Compound	Symmetry	Theory	Remark	Enthalpy of mixing ΔH_mix from the R-3 end members Au5CuSn6 and Ag5CuSn6 [meV per atom]
Ag4 Au1 Cu1 Sn6	R-3	LAK	doubtful: it includes the strain energy of another functional's geometry	11.72
Ag1 Au4 Cu1 Sn6	R3	r2SCAN meta-GGA	doubtful: the cell and its end members may not have kept one structure	-0.730